Compound & Space group & System & Method & Remark & Ionization energy [eV] \\
\hline
BiSbSeTe2 & R-3m & sheet, 1 layer & HSE06+D3(BJ) & doubtful & 5.46 \\
Rb3AuI2 & I4/mmm & (100) surface, 10.2 Å film & DFT (PBEsol) & - & 4.97 \\
HgZn2S3 (110) surface & Cmc2_1 & t_film = 7.6 Å & DFT (PBEsol) & - & 6.02 \\
silver metaborate (001) surface & C2/c & t_film = 9.5 Å & DFT (PBEsol) & - & 6.36 \\
KC2N5H4O6 & P1 & sheet, 2L & rVV10 & doubtful & 5.26 \\
HfPtS3Se & - & P_{Se} center in a sheet, 16.7% P doping & r2SCAN+D3(BJ) & doubtful & 6.43 \\
K3F2Br (100) surface & Immm & t_film = 10.7 Å & HSE06 hybrid DFT & - & 5.63 \\
Na2ScO6I (11-20) surface & R-3 & t_film = 5.5 Å & DFT-LDA & - & 5.80 \\
AgGaOS (001) surface & P2_1/c & t_film = 8.7 Å & DFT-LDA & - & 6.39 \\
MgAs2 & - & (001) film, about 8 Å thick, with Bi for the outermost As & HSE06 hybrid DFT & - & 4.60 \\
Cu2CrSe4 & - & Ga_{Cu} center in a sheet, 1 of 8 replaced & HSE06 hybrid DFT & - & 5.76 \\
Hg3SSe2 (010) surface & Cc & t_film = 19.3 Å & HSEsol & - & 5.80 \\
Ba2CaS3 (001) surface & Immm & t_film = 13.0 Å & r2SCAN meta-GGA & - & 3.72 \\
MgCd3Te4 (010) surface & Cm & t_film = 4.6 Å & HSE06 hybrid DFT & - & 6.19 \\
Pb4SnSe4Te (010) surface & Cm & t_film = 4.3 Å & r2SCAN meta-GGA & - & 4.74 \\
In5GaSb6 (100) surface & C2 & t_film = 13.7 Å & HSE06 hybrid DFT & - & 4.84 \\
CaCuBi (010) surface & Pnma & t_film = 9.2 Å & HISS & - & 3.66 \\
LaCoN3 (010) surface & C2/m & t_film = 4.0 Å & r2SCAN+rVV10 & - & 3.13 \\
Cd2SSe (110) surface & I-42d & t_film = 8.4 Å & HISS & - & 6.76 \\
GaAl4N5 (001) surface & Immm & t_film = 7.2 Å & HISS & - & 5.50 \\
double perovskite Ca2FeReO6 (010) surface & - & t_film = 5.5 Å & r2SCAN meta-GGA & doubtful & 4.76 \\
KLi2LuSb2 & P-3m1 & (11-20) surface, 6.9 Å film & r2SCAN meta-GGA & - & 3.75 \\
AgZnVO4 & - & (100) film, about 8 Å thick & DFT (PBEsol) & - & 6.86 \\
MgCd2Hg2Se5 & I-4m2 & (100) surface, 4.3 Å film & WC & - & 5.67 \\
Cd2ZnSe3 & - & (110) film, ~8 Å thick ({21-30} of the parent hexagonal lattice) & r2SCAN meta-GGA & - & 6.06 \\
CsK2Br3 (010) surface & Immm & t_film = 10.3 Å & r2SCAN+D4 & - & 6.06 \\
LuBiO3 (100) surface & Pnma & t_film = 6.1 Å & DFT (PBEsol) & - & 5.51 \\
RuOsTe4 (110) surface & P2/m & t_film = 12.8 Å & HSE06 hybrid DFT & - & 5.01 \\
AgHg2AlS4 (100) surface & I-42m & t_film = 8.6 Å & HISS & - & 7.33 \\
InAl2AsSb2 (010) surface & Imm2 & t_film = 12.9 Å & HISS & - & 5.56 \\
HgC4N2H4Br2 (100) surface & C2/m & t_film = 11.9 Å & DFT-LDA & - & 5.95 \\
lithium metatitanate (010) surface & C2/c & t_film = 12.8 Å & HSEsol & - & 7.41 \\